DFT results

gaseous SiH2Me2, name: dimethylsilane
functional: ωB97M-V without VV10//ωB97X-D3(BJ)
remark: not checked against measurements
mean static electronic polarizability: 8.13 Å³

gaseous BH2(PH3), name: dihydrido(phosphine)boron
functional: ωB97M-V without VV10//ωB97X-D3(BJ)
remark: not checked against measurements
mean static electronic polarizability: 7.62 Å³

gaseous GaCl(OH), name: chloro(hydroxo)gallium
functional: ωB97M-V without VV10//ωB97X-D3(BJ)
remark: not checked against measurements
mean static electronic polarizability: 7.71 Å³

gaseous AuCl(PMe3), name: chloro(trimethylphosphine)gold
functional: ωB97M-V without VV10//ωB97X-D3(BJ)
remark: not checked against measurements
mean static electronic polarizability: 16.7 Å³

gaseous SiCl(NH3), name: amminechlorosilicon
functional: ωB97M-V without VV10//ωB97X-D3(BJ)
remark: not checked against measurements
mean static electronic polarizability: 10.2 Å³

gaseous GeH3(SMe), name: (methanethiolato)germane
functional: ωB97M-V without VV10//ωB97X-D3(BJ)
remark: not checked against measurements
mean static electronic polarizability: 10.1 Å³

gaseous MnI(CO)4, name: tetracarbonyliodomanganese
functional: ωB97M-V without VV10//ωB97X-D3(BJ)
remark: not checked against measurements
mean static electronic polarizability: 18.6 Å³

gaseous Zn(OtBu)2, name: bis(tert-butoxo)zinc
functional: ωB97M-V without VV10//ωB97X-D3(BJ)
remark: not checked against measurements
mean static electronic polarizability: 19.7 Å³

gaseous IrCp(C2Me2)(CO), name: (2-butyne)(carbonyl)(cyclopentadienyl)iridium
functional: ωB97M-V without VV10//ωB97X-D3(BJ)
remark: not checked against measurements
mean static electronic polarizability: 22.4 Å³

gaseous Ta(NMe2)4, name: tetrakis(dimethylamido)tantalum
functional: ωB97M-V without VV10//ωB97X-D3(BJ)
remark: not checked against measurements
mean static electronic polarizability: 28.0 Å³

gaseous InMe(Me-amd), name: (N,N'-dimethylacetamidinato)(methyl)indium
functional: ωB97M-V without VV10//ωB97X-D3(BJ)
remark: not checked against measurements
mean static electronic polarizability: 19.0 Å³

gaseous La(SiH3)3, name: tris(silyl)lanthanum
functional: ωB97M-V without VV10//ωB97X-D3(BJ)
remark: not checked against measurements
mean static electronic polarizability: 25.7 Å³

gaseous InH2(tBu), name: (tert-butyl)dihydridoindium
functional: ωB97M-V without VV10//ωB97X-D3(BJ)
remark: not checked against measurements
mean static electronic polarizability: 13.7 Å³

gaseous WH4, name: tungsten tetrahydride
functional: ωB97M-V without VV10//ωB97X-D3(BJ)
remark: not checked against measurements
mean static electronic polarizability: 7.20 Å³

gaseous BEt2Cl, name: chlorodiethylborane
functional: ωB97M-V without VV10//ωB97X-D3(BJ)
remark: not checked against measurements
mean static electronic polarizability: 11.7 Å³

gaseous Zn(NH2)2, name: diamidozinc
functional: ωB97M-V without VV10//ωB97X-D3(BJ)
remark: not checked against measurements
mean static electronic polarizability: 6.62 Å³

gaseous SiCl2(PH3), name: dichloro(phosphine)silicon
functional: ωB97M-V without VV10//ωB97X-D3(BJ)
remark: not checked against measurements
mean static electronic polarizability: 13.6 Å³

gaseous In(allyl)Me2, name: (allyl)dimethylindium
functional: ωB97M-V without VV10//ωB97X-D3(BJ)
remark: not checked against measurements
mean static electronic polarizability: 15.4 Å³

gaseous B(tBu)Cl2, name: (tert-butyl)dichloroborane
functional: ωB97M-V without VV10//ωB97X-D3(BJ)
remark: not checked against measurements
mean static electronic polarizability: 13.5 Å³

gaseous VOBr2, name: dibromooxovanadium
functional: ωB97M-V without VV10//ωB97X-D3(BJ)
remark: not checked against measurements
mean static electronic polarizability: 11.8 Å³

gaseous NbOF3, name: trifluorooxoniobium
functional: ωB97M-V without VV10//ωB97X-D3(BJ)
remark: not checked against measurements
mean static electronic polarizability: 5.71 Å³

gaseous SiCl3(NSi2H6), name: trichloro(disilylamino)silane
functional: ωB97M-V without VV10//ωB97X-D3(BJ)
remark: not checked against measurements
mean static electronic polarizability: 17.9 Å³

gaseous Ru(PF3)3, name: tris(trifluorophosphine)ruthenium
functional: ωB97M-V without VV10//ωB97X-D3(BJ)
remark: not checked against measurements; a ground state's spin is unsure
mean static electronic polarizability: 16.3 Å³

gaseous TaHCl, name: chlorohydridotantalum
functional: ωB97M-V without VV10//ωB97X-D3(BJ)
remark: not checked against measurements; a ground state's spin is unsure
mean static electronic polarizability: 10.4 Å³